Within r²SCAN+U, VMo2O6 [P42/mnm] is found to have a density of 5.70 g/cm³ and a states at Fermi level of 0.196 per eV per atom. Cr1 Cu1 Mn1 O4 [Imma] was studied in r²SCAN+U, where its net moment equals 0.86 μB/atom. Ga2 Ge1 [P2/c] was studied in r2SCAN, where its volume equals 20.6 Å³/atom. Fe1 N2 Sr1 [P21/c] was studied in r2SCAN, where its volume equals 14.4 Å³/atom. Within HSE06, Ag5 F12 Li2 [P-1] is found to have a computed least direct gap of 2.80 eV. Be1 Li1 P1 [P4/nmm] was studied in diffusion Monte Carlo on cohesion (with LDA's fixed nodes, against r²SCAN), where its correction by diffusion Monte Carlo to the cohesive energy equals -0.19 eV per atom. Within r²SCAN+rVV10, As5 Sn1 Ta4 [P1] is found to have a density of 10.82 g/cm³, an energy above competing phases of 40 meV/atom, a cohesive energy of 5.74 eV/atom and a states at Fermi level of 0.18 per eV per atom. Within r²SCAN+rVV10, Mg2 N4 Si1 Zn2 [P-1] is found to have a volume of 11.1 Å³/atom. Within r2SCAN, Ag1 In2 Y2 [P21/m] is found to have a density of 6.71 g/cm³, an energy above competing phases of 15 meV/atom, a cohesive energy of 3.72 eV/atom and a states at Fermi level of 0.52 per eV per atom. Mg2 Sc1 Si2 [P21/c] was studied in r2SCAN, where its density equals 2.53 g/cm³, its energy above competing phases equals 107 meV/atom, its cohesive energy equals 3.72 eV/atom and its states at Fermi level equals 0.30 per eV per atom. LaSc2N3 [C2/m] was studied in r2SCAN, where its energy of formation equals -1.88 eV/atom. B2 Pd3 [Pnnm] was studied in r2SCAN, where its energy of formation equals -0.15 eV/atom. Within r2SCAN, PbSi6 [R-3m] is found to have a volume of 21.1 Å³/atom. Within r2SCAN, Ga1 Mo3 O6 [R3] is found to have a density of 6.21 g/cm³, an energy above competing phases of 115 meV/atom, a cohesive energy of 5.51 eV/atom and a states at Fermi level of 0.19 per eV per atom. Ca1 La1 Mg1 O6 Ta1 [Pc] was studied in r2SCAN, where its density equals 6.47 g/cm³, its energy above competing phases equals -23 meV/atom and its cohesive energy equals 6.67 eV/atom. The (11-20) surface of NaMgScTe3 [R3m] was studied in r2SCAN, where its surface energy equals 0.48 J/m2.